First-principles data

F interstitial in amorphous In-Ga-Zn-O (In:Ga:Zn = 2:1:3), at a site where it rests at charge -1 as a fluoride ion, with F bonded to In at 2.15 Å, In at 2.17 Å, In at 2.62 Å, Fermi level at the conduction band minimum, against ½F2; DD-PBE0 (remark: a learned potential made the glass; not checked against measurements; one site in one model); formation energy (charge -1): -3.79 eV
one Sb atom on free-standing monolayer 1T-HfSe2 with one Se vacancy in the upper face, where it lands from above, in a periodic sheet of 47 atoms; r2SCAN+rVV10 (remark: the spin state depends on the k-mesh); highest filled level relative to the vacuum (on the atom's side): -5.51 eV; lowest empty level relative to the vacuum (on the atom's side): -5.25 eV
molybdenum deposition via Mo(PF₃)₆(g) + 3 O₂(g) → Mo(s) + 6 POF₃(g); r2SCAN+rVV10//rev-vdW-DF2 (remark: this method missed its lab check, putting depositions too far uphill); electronic reaction energy: -14.40 eV; reaction free energy with each gas at 1 bar (200 °C): -15.71 eV; reaction free energy with each gas at 1 bar (300 °C): -15.97 eV; reaction free energy with each gas at 1 bar (400 °C): -16.21 eV
non-crystalline Al₂O₃ with 7.2 surface OH groups per square nanometer, H2O adsorbed on a full inhibitor layer of ethanol (bound by EtOH + OH* → C2H5O* + H2O; 5.4 per nm²), 1.11 nm² cell; transition-state theory on r2SCAN+rVV10 (remark: this method missed its lab check on layers' densities and losses; one patch of a glass that a learned potential made; the reference surface relaxed to a lower form; the slab has a lower form); Arrhenius activation energy of molecular desorption (250 °C): 0.76 eV; log10 of the prefactor of molecular desorption in s⁻¹ (250 °C): 16.1; log10 of the rate constant of molecular desorption in s⁻¹ (150 °C): 7.1; log10 of the rate constant of molecular desorption in s⁻¹ (250 °C): 8.8; log10 of the rate constant of molecular desorption in s⁻¹ (350 °C): 10.0; log10 of the rate constant of molecular desorption in s⁻¹ (450 °C): 10.8
β-Si₃N₄(0001) with F and NH coverages of 6.0 and 6.0 nm⁻², etch step (*N)2(*NH)SiF + CH3F(g) → (*N)2SiF2 + *NH(CH3) (CH3F breaking the Si-N back bond (to *NH)), 1.50 nm² cell; r2SCAN+rVV10; change in the cell's outward dipole (with the products adsorbed, from the surface before the step): 0.05 e Å
substitutional I at the Si site 2.6 Å below the Si-terminated (011) surface of MnP-type RhSi, axes b < a < c; rev-vdW-DF2 (remark: this method missed its lab check on pure metals); substitution energy (I taken from gaseous HI minus ½ H2, Si returned to solid Si): 3.27 eV
SiH on the silicon-terminated IrSi(011) surface, Miller index referred to axes b < a < c; rev-vdW-DF2 (remark: this method missed its lab check); formation energy (against SiH4(g) and H2(g)): -0.96 eV
C + Si system (two neutral atoms in free space), lowest electronic state found, relative to the separate atoms; scalar-relativistic MP2 (remark: not checked against measurements); interaction energy (0.7 Å apart): 85.74 eV; interaction energy (0.8 Å apart): 54.83 eV; interaction energy (0.9 Å apart): 34.76 eV; interaction energy (1 Å apart): 20.72 eV; interaction energy (1.1 Å apart): 11.01 eV; interaction energy (1.4 Å apart): -1.668 eV
low-density amorphous InGaZnO₄ (4.75 g/cm³), O atom (neighbours Zn at 1.96 Å (which has 4 O), Zn at 2.02 Å (4 O), In at 2.12 Å (3 O), Zn at 2.13 Å (4 O); 3.42 Å from the defect) at an O vacancy (charge +1; the missing O was bonded to 1 In, 1 Ga and 1 Zn; nearest metals In at 1.8 Å, Zn at 2.0 Å, Ga at 2.8 Å, In at 3.6 Å and Zn at 4.0 Å); LAK on r2SCAN geometries (remark: not checked against measurements; a learned potential made the glass; this form is never the stable one in HSE06); isotropic ¹⁷O hyperfine coupling: -58.6 MHz; principal ¹⁷O hyperfine value (smallest in size): -40.7 MHz; principal ¹⁷O hyperfine value (middle in size): -41.4 MHz; principal ¹⁷O hyperfine value (largest in size): -93.7 MHz
Fe + Pd system (two neutral atoms in free space), lowest electronic state found, positive if the Pd end is positive; scalar-relativistic r2SCAN; dipole moment (0.3 Å apart): 0.50 D; dipole moment (0.35 Å apart): 1.98 D; dipole moment (0.4 Å apart): 1.97 D; dipole moment (0.45 Å apart): 2.25 D; dipole moment (0.5 Å apart): 3.27 D; dipole moment (0.6 Å apart): -0.50 D
Si(OH)F₂-OSiH₃ in water, before any attack on the bond shown by the dash; ωB97M-V/SMD//B3LYP-D4; Si-O Wiberg bond order (bond to the leaving group): 0.78; intrinsic atomic orbital charge on the central Si: 2.09 e; intrinsic atomic orbital charge on the leaving O: -1.02 e; HOMO energy: -11.554 eV; LUMO energy (may be a diffuse state): 0.622 eV
gas-phase reaction Ti(NMe2)3(NiPr2) → Ti(NMe2)3 + NiPr2; a collision-limit estimate on r2SCAN-D4//PBE0-D3(BJ) (remark: not checked against measurements); log10 of an upper bound on the high-pressure rate constant in s⁻¹ (200 °C): -14.3; log10 of an upper bound on the high-pressure rate constant in s⁻¹ (300 °C): -8.2; log10 of an upper bound on the high-pressure rate constant in s⁻¹ (400 °C): -4.0
amorphous Si₄₀O₄₀N₁₈C₁₀H₁₄ cell representing SiOCN with 11 at.% H, one HCl molecule, at one cell's bottleneck, in a ring of 7 Si, 2 N and 5 O atoms, centred 1.75 Å from the nearest atom of the undisturbed glass, closest contact H to O 1.84 Å; r2SCAN+rVV10 (remark: the glass is a bond-switching model; for the intact gas, which may also react with the glass); length of the hop over the barrier: 7.0 Å; largest net move of an atom of the glass in the hop over the barrier: 0.3 Å; barrier of that single hop from its shallower side (at coarser settings): 3.09 eV; barrier of that single hop from its deeper side (at coarser settings): 3.15 eV
Al(CH3CH(CH2)CH3)2Cp adsorbed on Al-terminated Al3Ta(110); RPBE//rev-vdW-DF2 (remark: the same calculation in rev-vdW-DF2 missed its lab check; some starts fell apart, so it may be short-lived); formation energy (against Al(CH3CH(CH2)CH3)2Cp(g)): 0.80 eV; formation energy (against Al(s), CH4(g) and H2(g)): 13.65 eV
pristine (100) facet of Cu, ordered monolayer of the phosphonic acid C18H39O3P (R-PO(OH)2 → RPO3H* + ½ H2, R = octadecyl); rev-vdW-DF2 (remark: not checked against measurements; a small difference, which magnifies errors); reaction energy per added molecule (on going from 3.94 to 4.51 per nm², negative if favourable): -4.2 eV
the gas-phase dissociative ionization e⁻ + SbO2F → SbO2⁺ + F + 2 e⁻; ωB97M-V//ωB97X-D3(BJ) (remark: not checked against measurements; unsure, as CCSD(T) disagrees; a ground state's spin is unsure); thermochemical threshold energy at 0 K: 13.60 eV